Simulation summary

KPt3(CN)7 [C2221] / r2SCAN meta-GGA / formation energy: 0.1 eV/atom
Ba2HfSnO6 [Fm-3m] / DFT (PBEsol) / formation energy: -2.9 eV/atom
Na2RuONCl5 [Pmn21] / r²SCAN+rVV10 / formation energy: -1.3 eV/atom
LiGe2As3 [Cmc21] / r2SCAN meta-GGA / formation energy: -0.2 eV/atom
C49 HfGe2 / r2SCAN meta-GGA / formation energy: -0.5 eV/atom
Cs2SrCl4 [I4/mmm] / r²SCAN+rVV10 / formation energy: -2.5 eV/atom
Yb4Rh7P6 [Im-3m] / r2SCAN meta-GGA / formation energy: -1.1 eV/atom
CdAl2Se4 [Fd-3m] / r2SCAN meta-GGA / formation energy: -0.9 eV/atom